DFT results

Sn/Rh(110) (single adatom) by GGA-PBEsol (remark: the same calculation in r2SCAN+rVV10 missed its lab check on metal adatoms) -> adatom adsorption energy, E_ads = E(slab+atom) − E(slab) − E(atom) -5.785 eV
single Co adatom on Cu(111) with 0.25 ML Sn substituted into the top layer by GGA-PBEsol (remark: the same calculation in r2SCAN+rVV10 missed its lab check on metal adatoms; the added element's arrangement is assumed) -> adatom adsorption energy, E_ads = E(slab+atom) − E(slab) − E(atom) -3.560 eV
Nb/Os(0001) (single adatom) by r²SCAN+rVV10 (remark: this method missed its lab check on metal adatoms) -> adatom adsorption energy, E_ads = E(slab+atom) − E(slab) − E(atom) -7.047 eV
a single Al adatom on bare RuO2(110) by RPBE (remark: the same calculation in r2SCAN+rVV10 missed its lab check on metal adatoms; the slab's magnetism may be an artefact) -> adatom adsorption energy, E_ads = E(slab+atom) − E(slab) − E(atom) -3.920 eV
H/Nb(100) (single adatom) by GGA-PBEsol (remark: not checked against measurements) -> adatom adsorption energy, E_ads = E(slab+atom) − E(slab) − E(atom) -3.084 eV
a single B adatom on Hf(0001) by r²SCAN+rVV10 (remark: not checked against measurements; the slab's magnetism may be an artefact) -> adatom adsorption energy, E_ads = E(slab+atom) − E(slab) − E(atom) -5.770 eV
isolated lead adatom supported on monolayer hexagonal BN by r²SCAN+rVV10 (remark: this method missed its lab check on metal adatoms) -> adatom adsorption energy, E_ads = E(slab+atom) − E(slab) − E(atom) -0.527 eV
F/Zr(0001) (single adatom) by GGA-PBEsol (remark: not checked against measurements) -> adatom adsorption energy, E_ads = E(slab+atom) − E(slab) − E(atom) -6.777 eV
single Cu adatom on Al(111) with 0.25 ML In substituted into the top layer by r²SCAN+rVV10 (remark: this method missed its lab check on metal adatoms; the adatom is metastable, as it's lower once it enters or rearranges the surface; the added element's arrangement is assumed) -> adatom adsorption energy, E_ads = E(slab+atom) − E(slab) − E(atom) -3.382 eV
Ta/Au(111) (single adatom) by r²SCAN+rVV10 (remark: this method missed its lab check on metal adatoms; the adatom is metastable, as it's lower once it enters or rearranges the surface) -> adatom adsorption energy, E_ads = E(slab+atom) − E(slab) − E(atom) -4.449 eV
Na/Ru(0001) (single adatom) by r²SCAN+rVV10 (remark: this method missed its lab check on metal adatoms; the program warned about an electronic state) -> adatom adsorption energy, E_ads = E(slab+atom) − E(slab) − E(atom) -2.574 eV
a single Na adatom on 4H-SiC(0001), with one H on each top Si atom by HSE06+D3(BJ)//r²SCAN+rVV10 (remark: the same calculation in r2SCAN+rVV10 missed its lab check on metal adatoms; the program warned about an electronic state; may depend on the cell and k-mesh) -> adatom adsorption energy, E_ads = E(slab+atom) − E(slab) − E(atom) -0.294 eV